Calculated properties

* SnBiSbTe4 (No. 12): DFT-LDA density of states within about 0.4 eV of the Fermi level 0.426 states/eV per atom